Calculated properties

indium gallium oxide (amorphous, 1 In per 5 Ga), Ga atom (neighbours O at 1.83, 1.83 and 1.88 Å; H at 1.52 Å; nearest metal Ga at 2.78 Å; 1.52 Å from the defect) at interstitial H (charge -1; as H on metal; nearest metals Ga at 1.5 Å, In at 2.3 Å, Ga at 2.3 Å, Ga at 3.5 Å and Ga at 3.5 Å) / LAK ΔSCF on r²SCAN geometries (remark: not checked against measurements; a learned potential made the glass; usually not the lowest form at this charge; includes a lasting rearrangement of the glass; without the cell's charged background, about 0.2 eV higher per unit of positive charge) / Ga 2p binding energy relative to the average for gallium in the defect-free film 0.04 eV
amorphous Ga-Zn oxide (Ga:Zn = 2:1), Ga atom (with a share of the trapped electrons; neighbours O at 1.84, 1.85 and 1.95 Å; nearest metal Ga at 2.43 Å; 1.62 Å from the defect) at an O vacancy (charge 0; the missing O was bonded to 2 Ga and 2 Zn; nearest metals Ga at 1.6 Å, Ga at 1.8 Å, Zn at 2.5 Å, Zn at 2.6 Å and Zn at 2.8 Å) / HSE06 ΔSCF on r²SCAN geometries (remark: not checked against measurements; a learned potential made the glass) / Ga 2p binding energy relative to the average for gallium in the defect-free film -0.69 eV